Compound; Symmetry; Case; Theory; Remark; Result
Ir5Si4; P-1, triclinic; -; r2SCAN; -; "ρ_calc 13.54 g cm⁻³; cohesive energy (E_coh) 6.59 eV per atom; Fermi-level density of states 0.289 per eV per atom"
anticotunnite magnesium germanide; -; H_i defect; r2SCAN; -; "binding energy of an extra hydrogen atom to the host lattice -0.45 eV; relaxation volume Ω_rel of an interstitial hydrogen atom 5.2 Å3; change in total magnetic moment of the cell on adding one H atom 0.00 μ_B"
gallium molybdate (Ga2Mo3O12); R-3, rhombohedral; -; r²SCAN+U; -; volume 16.3 Å³ per atom
HoNi4In; Cmmm, orthorhombic; -; r2SCAN; 4f moments left out; net spin moment 0.00 μB per atom